First-principles data

We ran ωB97M-V//r²SCAN+rVV10 with a CCSD(T) cluster correction on the etch step (*O)Si(CH3)3 + HF(g) + NH3(g) → (*O)SiF(CH3)2 + CH4(g) + NH3(g) (HF replacing CH3, with NH3 as the proton's relay) on SiO$_2$(101) (α-cristobalite) with a trimethylsilyl (TMS) coverage of 2.4 nm⁻², bound through O, and an OH coverage of 2.4 nm⁻² (surface area of 1.63 nm² per cell) (remark: r2SCAN+rVV10 missed its lab check on barriers; a higher saddle may lie on the way) and found that its intrinsic activation energy (relative to the adsorbed reactant) is 2.23 eV, its energy of the transition state relative to the isolated reactants is 0.95 eV and its energy barrier of the back reaction from the adsorbed products is 3.38 eV.